DFT results

r²SCAN+rVV10 predicts that an unsupported 5-cation-layer (111) slab cleaved from ferroelectric o-ZrO2 (Pca21) (polar c axis, 1 O replaced by N on the positive surface and as many H⁺ adsorbed on the negative surface per 46 Å² cell) (remark: not checked against measurements) has a polar displacement at the film center normalized to the bulk value (along the bulk polar direction) of 101 %, an in-plane polar displacement of cations relative to anions at the film centre (magnitude) of 0.229 Å and a polar displacement of cations relative to anions at the film center, toward the positive surface of 0.181 Å.